DFT results

compound; symmetry; functional; remark; mixing energy relative to BeO and BeS in the P63mc structure [meV atom⁻¹]
Be3SO2; Cmc21; PBEsol+D3(BJ); doubtful: it includes the strain energy of another functional's geometry; 156.6
Be₆S₅O; P31m, #157; PBEsol+D3(BJ); doubtful: it includes the strain energy of another functional's geometry; 83.45